DFT results

HSE06 on r2SCAN geometries predicts that Ti_i at the 90° Shockley partial in cubic silicon (Si) [Fd3̄m] (Burgers vector 1/6⟨112⟩, line along ⟨110⟩, glide plane (111), core structure: glide set, with the single-period reconstruction, one defect per 15.4 Å of line) (remark: not checked against measurements) has a thermodynamically stable defect charge state at the core, midgap Fermi level of 1 e, a stable q (bulk site, EF − EV = Eg/2) of 1 e, a core-site defect level (+2/+1) above bulk Ev of 0.24 eV, a core-site defect level (+1/0) above bulk Ev of 0.80 eV, a charge transition level ε(+2/+1) in the bulk, relative to the VBM of 0.14 eV and a charge transition level ε(+1/0) in the bulk, relative to the VBM of 1.07 eV.